SrAg2Sn2 [I4/mmm], (001) facet, terminated by a half-occupied layer of Sr over Sn by r2SCAN => tensile surface stress τ averaged over in-plane directions 0.2 N/m
AlB2-type VB2 [P6/mmm], neutral B vacancy, B-rich by r2SCAN => formation energy before relaxation 0.85 eV, change in total magnetic moment 0.0 μ_B
YNi2Si2 [I4/mmm], (101) facet, terminated by a half-occupied layer of Y over Ni by r2SCAN => electron work function 3.34 eV
Ba2SrAs4 [Fdd2], Sn on As's site, site 16b at 0.08 0 0.01 by HSE06 => trap level E_t − E_v (1+/0) 0.07 eV, trap depth E_c − E_t (1+/0) 1.11 eV, trap level E_t − E_v (0/1−) 0.71 eV, trap depth E_c − E_t (0/1−) 0.47 eV
Pd3B [Pnma], (100) surface, ending in Pd over B by r2SCAN => surface energy per unit area 1.91 J/m²
sapphire (Al2O3), Cl–Y complex (Cl_O–Y_Al) by HSE06 (remark: shallow levels aren't counted) => q_max (most positive stable charge) 2 e
ordered Cd0.25Zn0.75Se [P-43m], (110) facet, terminated by CdZnSe2 over Se, from the bulk band edges by r2SCAN => IP 5.90 eV
Ca2(Se2O5)(SeO3) [P-1], substitutional Na impurity at the Ca site (Na_Ca), 2i, frac. coords. 0.21 0.34 0.04, growth conditions minimizing the defect's E_form by r2SCAN with HSE06 band edges => formation energy with the Fermi level at midgap -0.15 eV
InP, C hopping between interstitial positions, neutral charge state, unpaired electrons: 2 by r2SCAN (remark: If the spin changes on the way, to 0 unpaired electrons, the barrier in r2SCAN could be as low as 1.05 eV; If the spin changes on the way, to 0 unpaired electrons, the barrier in HSE06 could be as low as 1.12 eV) => migration barrier in all three dimensions 1.26 eV
clinoenstatite-type MgGeO3, neutral O vacancy (V_O), Wyckoff site 8f, x = 0.12, y = 0.26, z = 0.12, O-rich chemical potential by r2SCAN => formation enthalpy 3.73 eV
CsSmSiS4 [P212121], (001) facet, terminated by Cs over S, from the bulk band edges by HSE06 (remark: 4f levels left out) => IP 4.44 eV
PbSnTe2 [R3m], substitutional In impurity at the Sn site (In_Sn), under the most favorable growth conditions for the defect by r2SCAN+rVV10 with HSE06 band edges => E_form at the VBM (q = +1) -0.07 eV, E_form at the VBM (q = -1) 0.48 eV
MgCdO2 [R-3m], (10-17) surface, ending in half a plane of O over Mg, from the bulk band edges by HSE06 => IP 6.44 eV
Lu5GaS9 [P-1], antisite Lu on the Ga sublattice (Lu_Ga), under the most favorable growth conditions for the defect by r2SCAN with HSE06 band edges => E_form at the VBM (q = +4) 0.11 eV, E_form at the VBM (q = +2) 0.19 eV, E_form at the VBM (q = +1) 0.08 eV, E_form at the VBM (q = 0) 0.95 eV
YAuS2 [R-3m], S vacancy by r2SCAN+rVV10 with HSE06 band edges => trap level E_t − E_v (2+/0) 0.50 eV, trap depth E_c − E_t (2+/0) 2.26 eV
CaZn2Al2 [I4/mmm], (001) facet, terminated by Ca over Zn by r2SCAN => electron work function 2.88 eV
cubic perovskite KMnF3, (210) facet, terminated by a half-occupied layer of KF over MnF2, from the bulk band edges by HSE06 => electron affinity χ 0.26 eV
La3AlCrS7 [P21], (10-1) facet, terminated by 0.5 S (out of LaS) over a half-occupied layer of Cr, S, S, LaS0.5 (out of LaS) and LaS, from the bulk band edges by HSE06 => electron affinity χ 3.32 eV
zircon-type ZrSiO4, P–P complex (P_Si–P_Si) by r2SCAN => trap level E_t − E_v (2+/0) 4.55 eV, trap level E_t − E_v (0/2−) 4.96 eV
ordered CuIn0.5Ga0.5TeSe [C2], (11-1) facet, terminated by Cu over Te, from the bulk band edges by HSE06 => electron affinity χ 4.25 eV
Mg3Ti2Al18 [Fd-3m], (110) facet, terminated by 1.5 Al (out of 5 Al) over a half-occupied layer of MgTi, 2 Al, 3.5 Al (out of 5 Al) and Mg2TiAl4 by r2SCAN => Al surface-atom displacement along the outward normal, referenced to the slab center -0.26 Å
Hf3SiO8 [I-42m], interstitial Si (Si_i) by HSE06 (remark: further charges may be stable) => trap level E_t − E_v (4+/2+) 4.39 eV, trap depth E_c − E_t (4+/2+) 1.93 eV, trap level E_t − E_v (2+/0) 4.63 eV, trap depth E_c − E_t (2+/0) 1.69 eV, trap level E_t − E_v (0/2−) 4.64 eV, trap depth E_c − E_t (0/2−) 1.68 eV
CuHg2AlTe4 [Pmn21], substitutional Fe impurity at the Cu site (Fe_Cu) by r2SCAN+rVV10 with HSE06 band edges => zero-phonon line (ZPL) for hole capture at q = 0 0.67 eV, lattice relaxation energy for hole capture by the 0 charge state 0.12 eV, vertical emission energy for radiative hole capture by the 0 state 0.55 eV, emission FWHM at 300 K for hole capture in charge state 0 0.19 eV
Na2PbI4 [Cmmm], self-trapped electron polaron by r2SCAN+rVV10 => E_trap 0.51 eV, depth of the level below the bottom of the conduction band 1.69 eV, lattice distortion energy 1.18 eV, hopping barrier 0.21 eV
tetragonal BaTiO3 [P4mm], substitutional La impurity at the Ba site (La_Ba) by HSE06 (remark: further charges may be stable; By its imaginary polar vibration the perfect crystal would distort at 0 K, and these numbers are for the undistorted form) => trap level E_t − E_v (1+/0) 3.35 eV, trap depth E_c − E_t (1+/0) 0.00 eV
Ba7Zr(BO3)6 [R-3], O vacancy (V_O), 18f site at (0.04, 0.87, 0.17) by HSE06 => trap level E_t − E_v (2+/1+) 2.95 eV, trap depth E_c − E_t (2+/1+) 2.79 eV, trap level E_t − E_v (1+/0) 3.39 eV, trap depth E_c − E_t (1+/0) 2.35 eV, trap level E_t − E_v (0/1−) 5.34 eV, trap depth E_c − E_t (0/1−) 0.41 eV
Ba2Ca2Ni3C5 [C2/m], (100) facet, terminated by Ca over C by r2SCAN => electron work function 2.43 eV
zircon-type HfSiO4, N–Si complex (N_O–Si_Hf) by HSE06 (remark: N_O–Si_Hf(+5) may not be converged; shallow levels aren't counted) => q_max (most positive stable charge) 5 e
Ca2B2O5 [P212121], (001) facet, terminated by O over Ca by r2SCAN => O surface-atom displacement along the outward normal, referenced to the slab center -0.41 Å
PdAu4 [C2/m], (201) facet, terminated by PdAu4 over PdAu4 by r2SCAN => Au surface-atom displacement along the outward normal, referenced to the slab center 0.03 Å, Pd surface-atom displacement along the outward normal, referenced to the slab center -0.08 Å
Ca2LaRh [Cmcm], (001) facet, terminated by Ca over LaRh by r2SCAN => Ca surface-atom displacement along the outward normal, referenced to the slab center -0.03 Å
Cs2HfF6 [P-3m1], F vacancy (V_F) by r2SCAN with HSE06 band edges => zero-phonon line (ZPL) for hole capture at q = 0 7.21 eV, lattice relaxation energy for hole capture by the 0 charge state 1.49 eV, mean energy of the phonons coupled to hole capture by a centre of charge 0 37 meV, lower bound on the electron–phonon coupling strength (Huang–Rhys S) for hole capture at defect charge 0 40.4, classical barrier for nonradiative hole capture in charge state 0 5.51 eV, vertical emission energy for radiative hole capture by the 0 state 5.73 eV